First-principles data

Zr2TiPd2In3 in Amm2 was studied in HSE03, where its density of electronic states g(E) within roughly 0.2 eV on either side of the Fermi level equals 0.461 states/eV per atom, its degree of spin polarisation around E_F equals 24.93 % and its highest spin magnetic moment among all atomic sites equals 0.784 μ_B.

NiSe2 (nickel diselenide) in P-3m1 was studied in r2SCAN+rVV10, where its density of electronic states g(E) within roughly 0.2 eV on either side of the Fermi level equals 0.435 states/eV per atom and its mean magnitude of the group velocity on the Fermi surface equals 4.841 10⁵ m/s.